- copper hafnium selenide (Cu4HfSe4) (space group R3m, #160): r2SCANh formation enthalpy -0.64 eV/atom